Computed values

When TlScS2 [No. 194] ((10-10) plane strained biaxially by +2%, remaining dimensions unchanged) is calculated with DFT-HSE06, the theoretical E_g (direct) is 2.793 eV.
When GaNaK2P2 [No. 72] (+3% strain along [010], no Poisson relaxation) is calculated with DFT-PBE, the electron effective mass is 0.17 m_e.